Calculated properties

ordered Hf0.5Zr0.5O2 (I4_1/a, #88) was studied in WC, where its mixing enthalpy with respect to P42/nmc HfO2 and P42/nmc ZrO2 equals 0.111 meV atom⁻¹.